First-principles data

Within r2SCAN on HSE06 geometries, nitrogen replacing oxygen paired with tantalum replacing zirconium in baddeleyite (ZrO2) (charge -1, spin 1/2, on the O site with 4 Zr at a mean 2.21 Å, about C1 symmetry, nucleus: O with 1 Ta at 2.13 Å and 3 Zr at 2.19 to 2.28 Å, 2.13 Å from the atom with the most spin) (remark: in a test radical the isotropic part was over 25% off the all-electron value) is found to have an isotropic ¹⁷O hyperfine constant A_iso of -2.34 MHz and a uniaxial hyperfine constant b of the oxygen-17 nucleus (A∥ = a + 2b) of -4.47 MHz.
Lanthanum replacing zirconium paired with tungsten replacing hafnium in HfZrO4 (space group Pc, monoclinic) (polar orthorhombic phase, Hf and Zr in alternate (001) planes, charge -1, spin 1, about C1 symmetry, nucleus: O with 1 W at 2.06 Å, 1 Hf at 2.15 Å and 1 Zr at 2.17 Å, 2.06 Å from the atom with the most spin) was studied in PBEsol on HSE06 geometries, where its isotropic ¹⁷O hyperfine constant A_iso equals 2.71 MHz, its uniaxial hyperfine constant b of the oxygen-17 nucleus (A∥ = a + 2b) equals 2.05 MHz, its quadrupolar coupling constant χ of oxygen-17 equals 2.55 MHz and its Voronoi spin population of the atom equals 0.075 electrons.
Within DFT-HSE06, Ge on Al's site next to Mg on Al's site in alpha-Al2O3 (space group R-3c) (charge -1, spin 1/2, about C3 symmetry, nucleus: O with 3 Al at 1.82 to 1.94 Å and 1 Ge at 2.04 Å, 2.04 Å from the atom with the most spin, mean of 3 alike) (remark: this charge is never the stable one) is found to have an isotropic ¹⁷O hyperfine constant A_iso of -134 MHz, a uniaxial hyperfine constant b of the oxygen-17 nucleus (A∥ = a + 2b) of -19.5 MHz, a quadrupolar coupling constant χ of oxygen-17 of 2.43 MHz, a ηQ of 0.48, a Voronoi spin population of the atom of 0.120 electrons and a site-projected net spin of s character (PAW sphere) of 0.015 electrons.
Within DD-PBE0 on HSE06 geometries, indium replacing hafnium paired with lithium at an interstitial site in m-HfO2 (charge -1, spin 1/2, about C1 symmetry, nucleus: O with 4 Hf at 2.14 to 2.24 Å, 3.84 Å from the atom with the most spin) (remark: this charge is never the stable one) is found to have an isotropic ¹⁷O hyperfine constant A_iso of -2.26 MHz, a uniaxial hyperfine constant b of the oxygen-17 nucleus (A∥ = a + 2b) of -3.43 MHz, a quadrupolar coupling constant χ of oxygen-17 of -0.76 MHz and a Voronoi spin population of the atom of 0.042 electrons.